First-principles data

Q: What does r²SCAN give for a (110)-oriented Au3RhZr2 surface (#123)?
A: The WF is 4.23 eV.

Task: estimate the r²SCAN result for a (110)-oriented AuCu3-type Tl3Y surface.
Answer: WF 3.80 eV

Task: estimate the r2SCAN+rVV10 result for the (010) surface of RbPdCd3 (Imma).
Answer: WF 2.61 eV

Task: estimate the PBEsol result for a (21-30)-oriented Ni3Ti2Si surface (#194) (no spin).
Answer: WF 4.28 eV

Q: What does r²SCAN give for a (101)-oriented Sn2IrPr surface (#71)?
A: The WF is 3.50 eV.

Task: estimate the r²SCAN result for the (131) surface of Nb3B3C (Cmcm).
Answer: WF 4.09 eV

Task: estimate the r²SCAN result for a (310)-oriented Zr8C3O2 surface (#12).
Answer: WF 3.09 eV

Q: What does r²SCAN give for a (102)-oriented Al4FeTc3 surface (#51)?
A: The WF is 4.50 eV.

Task: estimate the r²SCAN result for the (110) surface of Ba3InO (Pm-3m).
Answer: WF 2.07 eV

Task: estimate the r²SCAN result for a (310)-oriented CuMnZr4 surface (#97).
Answer: WF 3.63 eV

Q: What does r²SCAN give for a (221)-oriented Ga2ErSm2 surface (#127)?
A: The WF is 3.35 eV.

Task: estimate the r²SCAN result for a (114)-oriented ordered Ta0.125Nb0.875 surface (#139).
Answer: WF 4.61 eV

Task: estimate the r²SCAN result for a (010)-oriented In4AgBa surface (#63).
Answer: WF 3.90 eV

Task: estimate the r²SCAN result for a (10-14)-oriented Cu4BaAs2 surface (#166).
Answer: WF 3.50 eV

Q: What does r²SCAN give for a (023)-oriented GaNb4C2 surface (#63)?
A: The WF is 3.73 eV.

Q: What does r²SCAN give for a (120)-oriented Zr5Si4 surface (#62)?
A: The WF is 3.68 eV.